Computed values

When NaAu2Tl (Cmcm) is calculated with r2SCAN, the mass density is 10.50 g/cm³, the energy above the convex hull of competing phases is 99 meV per atom, the cohesive energy (E_coh) is 2.69 eV atom⁻¹ and the DOS at EF is 0.36 per eV per atom. We ran perturbation theory (r2SCAN) on Hf4Zr6Rh9AuPb2Bi8 (P-4) (temperature: 900, bands: hse06, carriers: electrons, doping: 19) and found that its ε_inf specified in the AMSET settings is 18.6. We ran strained cells' stresses (r2SCAN+rVV10) on Ba2AuP (Fm-3m) (temperature: 600, bands: hse06, carriers: electrons, doping: 19) and found that its AMSET input longitudinal modulus is 78 GPa. When strontium hafnium oxide (R-3c) is calculated with r2SCAN, the formation energy is -3.65 eV atom⁻¹. In the lab, SrHfO3 (Pnma) shows a formation enthalpy of -426.26 kcal/mol (298 K).